Compound  Space group  System  Method  Remark  Result
CoSi2  Fm-3m, no. 225  antimony diffusion via vacancies, Si-site species + V_Si pair, chemical-potential range cut off by elemental precipitation or spontaneous vacancies, stability against other compounds not imposed  RPBE on r2SCAN geometries  the same calculation in r2SCAN missed its lab check; an upper bound; diffusion in real samples may be far faster  activation energy of diffusion with equilibrium vacancies (Co-rich) 2.62 eV; activation energy of diffusion with equilibrium vacancies (Si-rich) 3.24 eV
NbN  P-6m2, no. 187  titanium diffusion via vacancies, Nb-site species + V_Nb pair, chemical-potential range cut off by elemental precipitation or spontaneous vacancies, stability against other compounds not imposed  RPBE on r2SCAN geometries  the same calculation in r2SCAN missed its lab check; diffusion in real samples may be far faster  activation energy of diffusion with equilibrium vacancies (Nb-rich) 5.71 eV; activation energy of diffusion with equilibrium vacancies (N-rich) 3.80 eV
Re  P63/mmc, no. 194  yttrium diffusion via vacancies, on the Re sublattice, in a pair with one Re vacancy  optB86b-vdW on r2SCAN geometries  the same calculation in r2SCAN missed its lab check on differences between solutes; may not be converged with the cell's size  activation energy of diffusion with equilibrium vacancies 4.14 eV; activation energy of diffusion at a fixed vacancy concentration 0.80 eV
TaSi2  P6222  Ca migration by the vacancy mechanism, on Si's site, paired with a vacancy of Si, rich limits set by the pure elements or spontaneous vacancies, ignoring other compounds  optB86b-vdW on r2SCAN geometries  the same calculation in r2SCAN missed its lab check; diffusion in real samples may be far faster  activation energy of diffusion with equilibrium vacancies (Ta-rich) 1.91 eV; activation energy of diffusion with equilibrium vacancies (Si-rich) 2.59 eV